Computed values

Mg4Cd2SSe2Te3 (No. 8) / PET-OMAD-S (machine-learned potential) / incompressibility: 42 GPa